- interstitial H in amorphous Ga-Zn-O with an Ga/Zn atomic ratio of 1/5, 150-atom sample no. 1: DD-PBE0 + transition-state theory with r2SCAN prefactors (remark: a learned potential made the glass; the activation energy is too high, to judge by measurements) log10 of the defect's diffusivity in cm²/s (charge +1, at 100 °C) -20.0, log10 of the defect's diffusivity in cm²/s (charge +1, at 200 °C) -15.9, log10 of the defect's diffusivity in cm²/s (charge +1, at 300 °C) -13.3, log10 of the defect's diffusivity in cm²/s (charge +1, at 400 °C) -11.4
- hydrogen interstitial in melt-quenched amorphous InGaZnO4 (270 K/ps), 168-atom sample no. 2: DD-PBE0 + transition-state theory with r2SCAN prefactors (remark: a learned potential made the glass; the activation energy is too high, to judge by measurements) log10 of the defect's diffusivity in cm²/s (at 200 °C, Fermi level at the conduction band minimum, with trapping at charge -1) -17.3, log10 of the defect's diffusivity in cm²/s (at 400 °C, Fermi level at the conduction band minimum, with trapping at charge -1) -12.5
- H_i defect in amorphous In-Ga-Zn oxide, cation ratio In:Ga:Zn = 3:1:1, 168-atom sample no. 6: HSE06 + transition-state theory with r2SCAN prefactors (remark: a learned potential made the glass; the activation energy is too high, to judge by measurements) log10 of the defect's diffusivity in cm²/s (charge +1, at 100 °C) -21.0, log10 of the defect's diffusivity in cm²/s (charge +1, at 200 °C) -16.9, log10 of the defect's diffusivity in cm²/s (charge +1, at 300 °C) -14.3, log10 of the defect's diffusivity in cm²/s (charge +1, at 400 °C) -12.5
- H_i defect in amorphous In-Ga-Zn oxide, cation ratio In:Ga:Zn = 2:1:3, mean over samples: HSE06 (relaxed in HSE06) + transition-state theory with r2SCAN prefactors (remark: a learned potential made the glass; the activation energy is too high, to judge by measurements) log10 of the defect's diffusivity in cm²/s (charge +1, at 100 °C) -18.8, log10 of the defect's diffusivity in cm²/s (charge +1, at 200 °C) -15.1, log10 of the defect's diffusivity in cm²/s (charge +1, at 300 °C) -12.7, log10 of the defect's diffusivity in cm²/s (charge +1, at 400 °C) -11.0
- interstitial H in amorphous In-Ga-O with an In/Ga atomic ratio of 1/5, 180-atom sample no. 1: r2SCAN + transition-state theory (remark: a learned potential made the glass; the activation energy is too high, to judge by measurements) log10 of the defect's diffusivity in cm²/s (at 100 °C, Fermi level at the conduction band minimum, with trapping at charge -1) -20.3, log10 of the defect's diffusivity in cm²/s (at 200 °C, Fermi level at the conduction band minimum, with trapping at charge -1) -16.3, log10 of the defect's diffusivity in cm²/s (at 300 °C, Fermi level at the conduction band minimum, with trapping at charge -1) -13.7, log10 of the defect's diffusivity in cm²/s (at 400 °C, Fermi level at the conduction band minimum, with trapping at charge -1) -11.9
- H_i defect in amorphous In-Ga-Zn oxide, cation ratio In:Ga:Zn = 1:3:2, 168-atom sample no. 3: r2SCAN + transition-state theory (remark: a learned potential made the glass; the activation energy is too high, to judge by measurements) log10 of the defect's diffusivity in cm²/s (charge +1, at 100 °C) -23.6, log10 of the defect's diffusivity in cm²/s (charge +1, at 200 °C) -19.0, log10 of the defect's diffusivity in cm²/s (charge +1, at 300 °C) -15.9, log10 of the defect's diffusivity in cm²/s (charge +1, at 400 °C) -13.8
- an O vacancy in amorphous Ga-Zn oxide (Ga:Zn = 1:2), 156-atom sample no. 1: r2SCAN + transition-state theory (remark: a learned potential made the glass; not checked against measurements) log10 of the defect's diffusivity in cm²/s (at 100 °C, Fermi level at the conduction band minimum, with trapping at charge 0) -19.7, log10 of the defect's diffusivity in cm²/s (at 200 °C, Fermi level at the conduction band minimum, with trapping at charge 0) -16.0, log10 of the defect's diffusivity in cm²/s (at 300 °C, Fermi level at the conduction band minimum, with trapping at charge 0) -13.6, log10 of the defect's diffusivity in cm²/s (at 400 °C, Fermi level at the conduction band minimum, with trapping at charge 0) -11.9
- interstitial H in amorphous In-Zn oxide (In:Zn = 1:5), 150-atom sample no. 2: HISS + transition-state theory with r2SCAN prefactors (remark: a learned potential made the glass; the activation energy is too high, to judge by measurements) log10 of the defect's diffusivity in cm²/s (charge +1, at 100 °C) -19.0, log10 of the defect's diffusivity in cm²/s (charge +1, at 200 °C) -15.3, log10 of the defect's diffusivity in cm²/s (charge +1, at 300 °C) -12.9, log10 of the defect's diffusivity in cm²/s (charge +1, at 400 °C) -11.2
- H_i defect in amorphous In-Ga-Zn oxide, cation ratio In:Ga:Zn = 1:3:6, 154-atom sample no. 3: HSE06 (relaxed in HSE06) + transition-state theory with r2SCAN prefactors (remark: a learned potential made the glass; the activation energy is too high, to judge by measurements) log10 of the defect's diffusivity in cm²/s (charge +1, at 100 °C) -17.3, log10 of the defect's diffusivity in cm²/s (charge +1, at 200 °C) -14.0, log10 of the defect's diffusivity in cm²/s (charge +1, at 300 °C) -11.9, log10 of the defect's diffusivity in cm²/s (charge +1, at 400 °C) -10.5
- missing oxygen atom in amorphous In-Ga-Zn oxide with In, Ga and Zn in the atomic ratio 2:1:2, 161-atom sample no. 7: HSE06 (relaxed in HSE06) + transition-state theory with r2SCAN prefactors (remark: a learned potential made the glass; not checked against measurements; the highest saddle's energy is only estimated) log10 of the defect's diffusivity in cm²/s (at 100 °C, Fermi level at the conduction band minimum, with trapping at charge 0) -19.0, log10 of the defect's diffusivity in cm²/s (at 200 °C, Fermi level at the conduction band minimum, with trapping at charge 0) -15.1, log10 of the defect's diffusivity in cm²/s (at 300 °C, Fermi level at the conduction band minimum, with trapping at charge 0) -12.6, log10 of the defect's diffusivity in cm²/s (at 400 °C, Fermi level at the conduction band minimum, with trapping at charge 0) -10.9
- missing oxygen atom in amorphous In-Ga-Zn oxide with In, Ga and Zn in the atomic ratio 2:3:1, 174-atom sample no. 8: DD-PBE0 + transition-state theory with r2SCAN prefactors (remark: a learned potential made the glass; not checked against measurements; corrected for the glass's own relaxation) log10 of the defect's diffusivity in cm²/s (at 100 °C, Fermi level at the conduction band minimum, with trapping at charge 0) -24.5, log10 of the defect's diffusivity in cm²/s (at 200 °C, Fermi level at the conduction band minimum, with trapping at charge 0) -19.4, log10 of the defect's diffusivity in cm²/s (at 300 °C, Fermi level at the conduction band minimum, with trapping at charge 0) -16.2, log10 of the defect's diffusivity in cm²/s (at 400 °C, Fermi level at the conduction band minimum, with trapping at charge 0) -13.8
- O-site vacancy in 1:3 In:Zn amorphous oxide (cation atomic ratio), 153-atom sample no. 5: HSE06 (relaxed in HSE06) + transition-state theory with r2SCAN prefactors (remark: a learned potential made the glass; not checked against measurements) log10 of the defect's diffusivity in cm²/s (at 100 °C, Fermi level at the conduction band minimum, with trapping at charge 0) -16.3, log10 of the defect's diffusivity in cm²/s (at 200 °C, Fermi level at the conduction band minimum, with trapping at charge 0) -12.9, log10 of the defect's diffusivity in cm²/s (at 300 °C, Fermi level at the conduction band minimum, with trapping at charge 0) -10.7, log10 of the defect's diffusivity in cm²/s (at 400 °C, Fermi level at the conduction band minimum, with trapping at charge 0) -9.2
- interstitial H in amorphous Ga-Zn-O with an Ga/Zn atomic ratio of 2/1, 168-atom sample no. 2: r2SCAN + transition-state theory (remark: a learned potential made the glass; the activation energy is too high, to judge by measurements) log10 of the defect's diffusivity in cm²/s (at 100 °C, Fermi level at the conduction band minimum, with trapping at charge -1) -16.3, log10 of the defect's diffusivity in cm²/s (at 200 °C, Fermi level at the conduction band minimum, with trapping at charge -1) -13.2, log10 of the defect's diffusivity in cm²/s (at 300 °C, Fermi level at the conduction band minimum, with trapping at charge -1) -11.2, log10 of the defect's diffusivity in cm²/s (at 400 °C, Fermi level at the conduction band minimum, with trapping at charge -1) -9.8
- O-site vacancy in 2:1 In:Ga amorphous oxide (cation atomic ratio), 180-atom sample no. 3: HISS + transition-state theory with r2SCAN prefactors (remark: a learned potential made the glass; not checked against measurements) log10 of the defect's diffusivity in cm²/s (at 200 °C, Fermi level at the conduction band minimum, with trapping at charge 0) -17.4, log10 of the defect's diffusivity in cm²/s (at 300 °C, Fermi level at the conduction band minimum, with trapping at charge 0) -14.3, log10 of the defect's diffusivity in cm²/s (at 400 °C, Fermi level at the conduction band minimum, with trapping at charge 0) -12.1
- O-site vacancy in 5:1 In:Zn amorphous oxide (cation atomic ratio), 174-atom sample no. 1: r2SCAN + transition-state theory (remark: a learned potential made the glass; not checked against measurements) log10 of the defect's diffusivity in cm²/s (charge +2, at 100 °C) -19.0, log10 of the defect's diffusivity in cm²/s (charge +2, at 200 °C) -15.5, log10 of the defect's diffusivity in cm²/s (charge +2, at 300 °C) -13.2, log10 of the defect's diffusivity in cm²/s (charge +2, at 400 °C) -11.6
- missing oxygen atom in amorphous In-Ga-Zn oxide with In, Ga and Zn in the atomic ratio 5:1:6, mean over samples: HSE06 (relaxed in HSE06) + transition-state theory with r2SCAN prefactors (remark: a learned potential made the glass; not checked against measurements) log10 of the defect's diffusivity in cm²/s (at 100 °C, Fermi level at the conduction band minimum, with trapping at charge 0) -18.2, log10 of the defect's diffusivity in cm²/s (at 200 °C, Fermi level at the conduction band minimum, with trapping at charge 0) -14.6, log10 of the defect's diffusivity in cm²/s (at 300 °C, Fermi level at the conduction band minimum, with trapping at charge 0) -12.3, log10 of the defect's diffusivity in cm²/s (at 400 °C, Fermi level at the conduction band minimum, with trapping at charge 0) -10.7
- missing oxygen atom in amorphous In-Ga-Zn oxide with In, Ga and Zn in the atomic ratio 2:1:1, 171-atom sample no. 7: HSE06 + transition-state theory with r2SCAN prefactors (remark: a learned potential made the glass; not checked against measurements; corrected for the glass's own relaxation) log10 of the defect's diffusivity in cm²/s (at 100 °C, Fermi level at the conduction band minimum, with trapping at charge 0) -18.5, log10 of the defect's diffusivity in cm²/s (at 200 °C, Fermi level at the conduction band minimum, with trapping at charge 0) -14.9, log10 of the defect's diffusivity in cm²/s (at 300 °C, Fermi level at the conduction band minimum, with trapping at charge 0) -12.5, log10 of the defect's diffusivity in cm²/s (at 400 °C, Fermi level at the conduction band minimum, with trapping at charge 0) -10.9
- missing oxygen atom in amorphous In-Ga-Zn oxide with In, Ga and Zn in the atomic ratio 1:4:1, 174-atom sample no. 8: r2SCAN + transition-state theory (remark: a learned potential made the glass; not checked against measurements) log10 of the defect's diffusivity in cm²/s (at 100 °C, Fermi level at the conduction band minimum, with trapping at charge 0) -16.1, log10 of the defect's diffusivity in cm²/s (at 200 °C, Fermi level at the conduction band minimum, with trapping at charge 0) -13.1, log10 of the defect's diffusivity in cm²/s (at 300 °C, Fermi level at the conduction band minimum, with trapping at charge 0) -11.1, log10 of the defect's diffusivity in cm²/s (at 400 °C, Fermi level at the conduction band minimum, with trapping at charge 0) -9.7
- H interstitial in amorphous Ga2O3, mean over samples: HSE06 (relaxed in HSE06) + transition-state theory with r2SCAN prefactors (remark: a learned potential made the glass; the activation energy is too high, to judge by measurements) log10 of the defect's diffusivity in cm²/s (at 100 °C, Fermi level at the conduction band minimum, with trapping at charge -1) -21.5, log10 of the defect's diffusivity in cm²/s (at 200 °C, Fermi level at the conduction band minimum, with trapping at charge -1) -17.2, log10 of the defect's diffusivity in cm²/s (at 300 °C, Fermi level at the conduction band minimum, with trapping at charge -1) -14.4, log10 of the defect's diffusivity in cm²/s (at 400 °C, Fermi level at the conduction band minimum, with trapping at charge -1) -12.4
- O-site vacancy in 1:2 In:Ga amorphous oxide (cation atomic ratio), mean over samples: HISS + transition-state theory with r2SCAN prefactors (remark: a learned potential made the glass; not checked against measurements) log10 of the defect's diffusivity in cm²/s (at 100 °C, Fermi level at the conduction band minimum, with trapping at charge 0) -28.3, log10 of the defect's diffusivity in cm²/s (at 200 °C, Fermi level at the conduction band minimum, with trapping at charge 0) -22.4, log10 of the defect's diffusivity in cm²/s (at 300 °C, Fermi level at the conduction band minimum, with trapping at charge 0) -18.5, log10 of the defect's diffusivity in cm²/s (at 400 °C, Fermi level at the conduction band minimum, with trapping at charge 0) -15.8
- H_i defect in amorphous In-Ga-Zn oxide, cation ratio In:Ga:Zn = 3:2:1, 174-atom sample no. 5: HISS + transition-state theory with r2SCAN prefactors (remark: a learned potential made the glass; the activation energy is too high, to judge by measurements) log10 of the defect's diffusivity in cm²/s (charge +1, at 100 °C) -16.0, log10 of the defect's diffusivity in cm²/s (charge +1, at 200 °C) -12.9, log10 of the defect's diffusivity in cm²/s (charge +1, at 300 °C) -10.9, log10 of the defect's diffusivity in cm²/s (charge +1, at 400 °C) -9.5
- H_i defect in amorphous In-Ga-Zn oxide, cation ratio In:Ga:Zn = 2:2:1, 168-atom sample no. 8: HSE06 + transition-state theory with r2SCAN prefactors (remark: a learned potential made the glass; the activation energy is too high, to judge by measurements) log10 of the defect's diffusivity in cm²/s (charge +1, at 100 °C) -18.4, log10 of the defect's diffusivity in cm²/s (charge +1, at 200 °C) -14.7, log10 of the defect's diffusivity in cm²/s (charge +1, at 300 °C) -12.2, log10 of the defect's diffusivity in cm²/s (charge +1, at 400 °C) -10.5
- an O vacancy in amorphous In2O3, 180-atom sample no. 4: DD-PBE0 + transition-state theory with r2SCAN prefactors (remark: a learned potential made the glass; not checked against measurements; the highest saddle's energy is only estimated) log10 of the defect's diffusivity in cm²/s (charge +2, at 100 °C) -16.4, log10 of the defect's diffusivity in cm²/s (charge +2, at 200 °C) -13.2, log10 of the defect's diffusivity in cm²/s (charge +2, at 300 °C) -11.1, log10 of the defect's diffusivity in cm²/s (charge +2, at 400 °C) -9.6
- O-site vacancy in 1:1 In:Ga amorphous oxide (cation atomic ratio), 180-atom sample no. 5: HSE06 + transition-state theory with r2SCAN prefactors (remark: a learned potential made the glass; not checked against measurements) log10 of the defect's diffusivity in cm²/s (at 100 °C, Fermi level at the conduction band minimum, with trapping at charge 0) -14.5, log10 of the defect's diffusivity in cm²/s (at 200 °C, Fermi level at the conduction band minimum, with trapping at charge 0) -11.9, log10 of the defect's diffusivity in cm²/s (at 300 °C, Fermi level at the conduction band minimum, with trapping at charge 0) -10.1, log10 of the defect's diffusivity in cm²/s (at 400 °C, Fermi level at the conduction band minimum, with trapping at charge 0) -8.9
- H_i defect in amorphous In-Ga-Zn oxide, cation ratio In:Ga:Zn = 3:1:2, mean over samples: DD-PBE0 + transition-state theory with r2SCAN prefactors (remark: a learned potential made the glass; the activation energy is too high, to judge by measurements) log10 of the defect's diffusivity in cm²/s (charge +1, at 100 °C) -18.0, log10 of the defect's diffusivity in cm²/s (charge +1, at 200 °C) -14.5, log10 of the defect's diffusivity in cm²/s (charge +1, at 300 °C) -12.2, log10 of the defect's diffusivity in cm²/s (charge +1, at 400 °C) -10.7
- missing oxygen atom in amorphous In-Ga-Zn oxide with In, Ga and Zn in the atomic ratio 5:1:3, 168-atom sample no. 3: HISS + transition-state theory with r2SCAN prefactors (remark: a learned potential made the glass; not checked against measurements) log10 of the defect's diffusivity in cm²/s (charge +2, at 100 °C) -23.2, log10 of the defect's diffusivity in cm²/s (charge +2, at 200 °C) -18.3, log10 of the defect's diffusivity in cm²/s (charge +2, at 300 °C) -15.1, log10 of the defect's diffusivity in cm²/s (charge +2, at 400 °C) -12.9
- O-site vacancy in 2:1 In:Zn amorphous oxide (cation atomic ratio), 168-atom sample no. 4: r2SCAN + transition-state theory (remark: a learned potential made the glass; not checked against measurements) log10 of the defect's diffusivity in cm²/s (charge +2, at 100 °C) -16.8, log10 of the defect's diffusivity in cm²/s (charge +2, at 200 °C) -13.5, log10 of the defect's diffusivity in cm²/s (charge +2, at 300 °C) -11.3, log10 of the defect's diffusivity in cm²/s (charge +2, at 400 °C) -9.8
- O-site vacancy in 5:1 Ga:Zn amorphous oxide (cation atomic ratio), 174-atom sample no. 8: HISS + transition-state theory with r2SCAN prefactors (remark: a learned potential made the glass; not checked against measurements) log10 of the defect's diffusivity in cm²/s (at 100 °C, Fermi level at the conduction band minimum, with trapping at charge 0) -42.1, log10 of the defect's diffusivity in cm²/s (at 200 °C, Fermi level at the conduction band minimum, with trapping at charge 0) -33.5, log10 of the defect's diffusivity in cm²/s (at 300 °C, Fermi level at the conduction band minimum, with trapping at charge 0) -27.8, log10 of the defect's diffusivity in cm²/s (at 400 °C, Fermi level at the conduction band minimum, with trapping at charge 0) -23.9
- interstitial H in amorphous Ga-Zn-O with an Ga/Zn atomic ratio of 1/1, 162-atom sample no. 6: HSE06 (relaxed in HSE06) + transition-state theory with r2SCAN prefactors (remark: a learned potential made the glass; the activation energy is too high, to judge by measurements) log10 of the defect's diffusivity in cm²/s (at 100 °C, Fermi level at the conduction band minimum, with trapping at charge -1) -17.9, log10 of the defect's diffusivity in cm²/s (at 200 °C, Fermi level at the conduction band minimum, with trapping at charge -1) -14.5, log10 of the defect's diffusivity in cm²/s (at 300 °C, Fermi level at the conduction band minimum, with trapping at charge -1) -12.3, log10 of the defect's diffusivity in cm²/s (at 400 °C, Fermi level at the conduction band minimum, with trapping at charge -1) -10.8
- missing oxygen atom in amorphous In-Ga-Zn oxide with In, Ga and Zn in the atomic ratio 4:1:1, 174-atom sample no. 3: r2SCAN + transition-state theory (remark: a learned potential made the glass; not checked against measurements) log10 of the defect's diffusivity in cm²/s (at 100 °C, Fermi level at the conduction band minimum, with trapping at charge 0) -17.9, log10 of the defect's diffusivity in cm²/s (at 200 °C, Fermi level at the conduction band minimum, with trapping at charge 0) -14.6, log10 of the defect's diffusivity in cm²/s (at 300 °C, Fermi level at the conduction band minimum, with trapping at charge 0) -12.5, log10 of the defect's diffusivity in cm²/s (at 400 °C, Fermi level at the conduction band minimum, with trapping at charge 0) -11.0
- H_i defect in amorphous In-Ga-Zn oxide, cation ratio In:Ga:Zn = 4:2:3, mean over samples: HSE06 (relaxed in HSE06) + transition-state theory with r2SCAN prefactors (remark: a learned potential made the glass; the activation energy is too high, to judge by measurements) log10 of the defect's diffusivity in cm²/s (charge +1, at 100 °C) -20.1, log10 of the defect's diffusivity in cm²/s (charge +1, at 200 °C) -15.9, log10 of the defect's diffusivity in cm²/s (charge +1, at 300 °C) -13.2, log10 of the defect's diffusivity in cm²/s (charge +1, at 400 °C) -11.4
- missing oxygen atom in amorphous In-Ga-Zn oxide with In, Ga and Zn in the atomic ratio 1:1:4, mean over samples: HISS + transition-state theory with r2SCAN prefactors (remark: a learned potential made the glass; not checked against measurements) log10 of the defect's diffusivity in cm²/s (at 100 °C, Fermi level at the conduction band minimum, with trapping at charge 0) -28.7, log10 of the defect's diffusivity in cm²/s (at 200 °C, Fermi level at the conduction band minimum, with trapping at charge 0) -22.7, log10 of the defect's diffusivity in cm²/s (at 300 °C, Fermi level at the conduction band minimum, with trapping at charge 0) -18.8, log10 of the defect's diffusivity in cm²/s (at 400 °C, Fermi level at the conduction band minimum, with trapping at charge 0) -16.1